DFT results

1. monoclinic NbSiC2 in Pm, biaxial ε_∥ = +3.6%, (001) plane: PW91 (remark: doubtful: the average over energy may be far from the value at the Fermi level itself, and can even change the other way) electronic DOS in a window of about ±0.4 eV centered on the Fermi energy 0.340 states/eV per atom
2. IrVO3 in R3c: PBE (remark: not the ground state) theoretical min. direct gap 0.444 eV